Task: estimate the PBEsol ΔSCF on r2SCAN+rVV10 geometries result for a surface N atom (bonded to 5 Ti, and to Mo of the adsorbate; level with the adsorbate-free surface's top heavy atom) beside intact adsorbed MoOCl4 on pristine TiN (100) facet (coverage 0.86 × 10¹⁴ cm⁻²) (remark: its lab check passed, but had no case like this; partly dissociated, with a bond stretched by over 18%; may be in another magnetic state).
Answer: N 1s BE (vs. E_F, one-point calibration to experiment) 397.48 eV and N 1s core-level shift with respect to the substrate line 0.04 eV

Q: What does r2SCAN molecular dynamics give for one impact of a neutral 25 eV O atom on bare W(110) (incident along the normal, on a line that passes 0.87 Å from W at the top and 0.84 Å from W 2.1 Å below the top, slab at 0 K) (remark: not checked against measurements; one trajectory, not a mean)?
A: The number of substrate bonds left broken is 0.00.

Task: estimate the r2SCAN+rVV10 result for the band of the symmetric C-H stretch of CH3 bonded to Si (3 modes per cell) at the reacting site after the step O-H* + SiMe3(NMe2) → O-SiMe3* + HNMe2 on OH-terminated α-cristobalite SiO2(101) with 4.9 single Si-OH groups per nm² (cell area 1.6 nm²) (remark: not checked against measurements; the product may have lower forms).
Answer: out-of-plane IR intensity per cell 1.4 km/mol

Q: What does rev-vdW-DF2//r2SCAN+rVV10 give for the reaction 1/2 H2(g) → H(surface) on initially unpassivated niobium (110) surface with hydrogen adsorbed to an areal density of 1.1 atoms/nm² (0.92 nm² surface cell) (remark: r2SCAN+rVV10 missed its lab check)?
A: The avg. reaction energy, zero to current coverage is -0.93 eV.

Q: What does r2SCAN+rVV10 give for the ligand transfer F* + AlCl(CH3)2 → Cl* + AlF(CH3)2, which hands Cl to a top Mg atom (originally bonded to 5 F) on MgF2 (110) (1.58 nm² surface cell) (remark: the ligand ends on another atom)?
A: The reaction ZPE change, ΔZPE_rxn (separated products minus separated reactants) is -0.01 eV.

Q: What does r2SCAN+rVV10 give for the reaction O-H* + TiCl4 → O-TiCl3* + HCl (first ligand exchange) on AlN(10-10), with one OH on each top Al and one H on each top N (0.93 nm² cell) (remark: not checked against measurements; other bonds change too)?
A: The E_rxn (non-interacting reactants to non-interacting products) is -0.80 eV, the E(adsorbed products before desorption) − E(separated reactants) is -1.18 eV and the desorption energy E_des of the gaseous product is 0.38 eV.

Task: estimate the DFT-r2SCAN result for an O atom (bonded to 1 In and 2 Ga; 3.62 Å from the defect) at interstitial H (charge -1; as H on metal; nearest metals Ga at 1.8 Å, In at 2.0 Å, In at 2.1 Å, Ga at 3.0 Å and Ga at 3.6 Å) in amorphous In-Ga oxide (In:Ga = 1:2) (remark: such values missed their lab check; a learned potential made the glass; usually not the lowest form at this charge).
Answer: oxygen-17 quadrupolar coupling C_Q 5.12 MHz and quadrupole asymmetry parameter η 0.21

Q: What does r2SCAN+rVV10 give for a single Zr adatom at a square-microfacet (A-type) step on the Ir(111) surface?
A: The minimum Ir distance at the step's foot is 2.60 Å, the q_Bader at the step foot is 1.65 e and the absolute Hirshfeld spin magnetic moment at the base of the step is 0.00 μ_B.